tetragonal P4mm PbZr0.5Ti0.5O3(001) ferroelectric capacitor with Cu(001) electrodes under short-circuit boundary conditions, 16 cation planes thick, ending in (Zr,Ti)O2 below and PbO above, ordered alloy, fcc Cu strained to fit the film, single domain
functional: LDA on r2SCAN+rVV10 geometries
remark: not checked against measurements; an interface reacted
energy difference between polarization states (up minus down): -0.79 J m-2

a-InGaO (In:Ga = 1:2), Ga atom (bonded to 5 O; 3.12 Å from the defect) at interstitial H (charge -1; as a hydroxyl; nearest metals Ga at 2.5 Å, In at 2.7 Å, Ga at 3.1 Å, In at 3.2 Å and Ga at 3.2 Å)
functional: r2SCAN
remark: such values missed their lab check; a learned potential made the glass; the structure isn't a minimum in HSE06; metals trap two of the electrons, and in HSE06 such forms are almost never as stable as charge +1; includes a lasting rearrangement of the glass
⁷¹Ga QCC (C_Q): 14.0 MHz
EFG asymmetry parameter η: 0.13

surface step HMeamd(a) → Meamd(a) + H(a) on a CoSi2(110) slab terminated by both Co and Si, HMe-amd: N,N'-dimethylacetamidine, Me-amd: N,N'-dimethylacetamidinate
functional: r2SCAN+rVV10//rev-vdW-DF2
remark: not checked against measurements
reaction energy at infinite separation of the adsorbed species: -0.35 eV

gas-phase reaction Mo(CO)5 + B(OH)(OSiH3)2 → MoH(OB(OSiH3)2)(CO)5, second reactant: a molecular model of boron's hydroxyl; surface modeled: silica
functional: PW6B95-D3(BJ)//ωB97X-D3(BJ)
remark: not checked against measurements; the path may end in a higher isomer of the product
enthalpy change from reactants to products at 298 K: 0.5 kJ mol⁻¹

aqueous cleavage of the Si-O bond of Si-OH at a corner of the cube Si8O12, whose other corners bear H (a cluster model of SiO2) by acid hydrolysis with H3O⁺, 3 further explicit waters, etchant at 1 mol/L, associative path
functional: PBE0-D3(BJ)/SMD//B3LYP-D4
remark: this method missed its lab check; the change with temperature is unreliable; probably too high, as the hydronium must stay beside the bond
decadic logarithm of the Eyring–Polanyi rate per bond in s⁻¹ at 80 °C with etchant at 1 mol dm⁻³: -2.7
decadic logarithm of the Eyring–Polanyi rate per bond in s⁻¹ at 160 °C with etchant at 1 mol dm⁻³: -1.6

the reaction 5 ZrCp2Cl2(g) + Si2Cl6(g) → ZrSi2(s) + 4 ZrCl4(g) + 25 C2H2(g)
functional: optB88-vdW//rev-vdW-DF2
remark: this method missed its lab check, putting depositions too far uphill
ΔE_rxn (electronic): 58.87 eV
Gibbs reaction energy at 200 °C, all gases at 1 bar each: 37.32 eV
Gibbs reaction energy at 300 °C, all gases at 1 bar each: 33.36 eV
Gibbs reaction energy at 400 °C, all gases at 1 bar each: 29.37 eV

gas-phase protolysis Cu(dmap)2 + HN(CH3)2 → Cu(N(CH3)2)(dmap) + Hdmap, Hdmap: 1-dimethylamino-2-propanol, dmap: 1-dimethylamino-2-propoxide
functional: ωB97X-D3(BJ)
d(Cu–N) of the new bond in the first product: 1.81 Å
Mayer bond order of the new Cu-N bond in the first product: 1.04
Hirshfeld stockholder charge on the first product's copper atom: 0.49 e
distance between the newly bonded H and O atoms in the second product: 0.97 Å
Mayer bond order of the second product's new hydrogen–oxygen bond: 0.96

amorphous multicomponent oxide with In, Ga and Zn cations in a mole ratio of 3:2:1, In atom (neighbours O at 2.04, 2.10, 2.10 and 2.23 Å; H at 1.89 Å; nearest metal In at 3.14 Å; 1.89 Å from the defect) at an O vacancy holding one H (charge +1; as H on metal; the missing O was bonded to 4 In; nearest metals In at 2.0 Å, In at 2.2 Å, In at 2.2 Å, In at 2.3 Å and Ga at 3.3 Å)
functional: HSE06 ΔSCF on r2SCAN geometries
remark: not checked against measurements; a learned potential made the glass; without the cell's charged background, about 0.2 eV higher per unit of positive charge
In 3d core-level binding energy shift relative to the In average in the defect-free film: 0.19 eV

rutile TiO2, Al_Ti–F_O, charge -1, spin 1/2, about C1 symmetry, nucleus: F with 1 Al at 1.91 Å and 2 Ti at 2.18 to 2.20 Å, part of the defect, 4.44 Å from the atom with the most spin
functional: HSE06
remark: in a test radical the isotropic part was over 25% off the all-electron value
¹⁹F isotropic hfc constant: -0.69 MHz
¹⁹F axial hyperfine parameter (A∥ − a_iso)/2: 0.44 MHz

bixbyite In2O3 (space group Ia-3), W on In's site next to interstitial O, charge +1, C1 symmetry, local vibrational mode: the 3rd highest of 5, mostly of atoms other than the defect's O
functional: r2SCAN
remark: its lab check passed, but had no case like this
ν_harm(¹⁸O) − ν_harm(¹⁶O) for isotopic substitution of the defect O: -1.8 1/cm

Hf0.5Zr0.5O2 (polar orthorhombic Pca2₁) doped with Sr on 3.12% of the cation sublattice and charge-balanced by vacancies on 1.56% of O sites, (111) film at +3% biaxial strain, one quasi-random Zr16Hf15SrO63 cell, uniform polarization reversal with oxygen crossing the cation planes, through Pbcm
functional: PBEsol
remark: not checked against measurements
ferroelectric switching barrier: 158.2 meV per formula unit
energy difference between the reversed and initial states at fixed dopant positions: -2.4 meV per formula unit
spontaneous polarisation along c, taken as half the switched charge: 73.0 μC/cm²

SiHCl3* → SiHCl2* + Cl* on the Si-terminated TaSi2(10-12) surface with 7.9 CH3/nm² preadsorbed, 1.53 nm² cell
functional: RPBE//rev-vdW-DF2
remark: not checked against measurements; the surface itself rearranges; the layer rearranges into a higher form than its reference, and a lower one may exist; an adsorbed state may be short-lived; the layer has a lower arrangement that the search missed
reaction energy at infinite separation of the adsorbed species: 1.27 eV